Simulation summary

When Sr4SeS3 (C2/m) is calculated with derived from G₀W₀@HSE06, the ΔEg (G₀W₀ − HSE06) is 1.12 eV. When CoBa2O4 (Pnma) is calculated with r2SCAN+U, the magnetization M is 0.00 Bohr magnetons per atom. When the Co20V3B6 (1 0 0) surface (Fm-3m) is calculated with r²SCAN, the surface energy is 2.90 J/m^2. When Fe7Ca2O11 (C2/m) is calculated with HSE06, the computed Eg is 1.50 eV.